[PBEsol+DMFT] Hf2MnAu9 [P4/mmm]: max. long-lived d moment (PM state) = 3.794 μB, largest equal-time local magnetic moment of any d shell = 3.846 μB
[PBEsol+DMFT] CaCuO4Pt [Imma]: max. long-lived d moment (PM state) = 0.928 μB, largest equal-time local magnetic moment of any d shell = 0.974 μB
[PBEsol+DMFT] Pd3TiZn2 [P4/mmm], neutral Ti vacancy, 24-atom cell: max. long-lived d moment (PM state) = 0.454 μB, largest equal-time local magnetic moment of any d shell = 1.680 μB
[PBEsol+DMFT] Fe2P4Sr [I4/mmm], substitutional Zn impurity at the Fe site, 1 in 8: max. long-lived d moment (PM state) = 0.570 μB, largest equal-time local magnetic moment of any d shell = 1.730 μB
[PBEsol+DMFT] Hf2N4NbV [Cm], (010) face, 4.7 Å film: max. long-lived d moment (PM state) = 0.463 μB, largest equal-time local magnetic moment of any d shell = 1.776 μB, quasiparticle mass renormalisation = 1.235
[PBEsol+DMFT] AgCo [P-3m1], substitutional Fe impurity at the Co site (3-fold site), 25% Fe: max. long-lived d moment (PM state) = 2.354 μB, largest equal-time local magnetic moment of any d shell = 2.652 μB
[PBEsol+DMFT] Co2PdSi2 [P4/mbm]: max. long-lived d moment (PM state) = 0.131 μB, largest equal-time local magnetic moment of any d shell = 1.326 μB, quasiparticle mass renormalisation = 1.280
[PBEsol+DMFT] CuGeInO4 [Cc], substitutional Cr impurity at the Ge site, 1 in 4: max. long-lived d moment (PM state) = 2.015 μB, largest equal-time local magnetic moment of any d shell = 2.362 μB
[PBEsol+DMFT] Ga4Mn [R-3m], substitutional Cu impurity at the Mn site, 1 in 6: max. long-lived d moment (PM state) = 0.869 μB, largest equal-time local magnetic moment of any d shell = 2.073 μB
[PBEsol+DMFT] CrB-type manganese monoboride, (100) face, 8.7 Å film: max. long-lived d moment (PM state) = 3.445 μB, largest equal-time local magnetic moment of any d shell = 3.627 μB
[PBEsol+DMFT] HfNiPtZn [F-43m]: max. long-lived d moment (PM state) = 0.102 μB, largest equal-time local magnetic moment of any d shell = 0.997 μB
[PBEsol+DMFT] Al4NiPtRu2 [P4/mmm], substitutional Co impurity at the Ni site, 1 in 4: max. long-lived d moment (PM state) = 0.304 μB, largest equal-time local magnetic moment of any d shell = 1.376 μB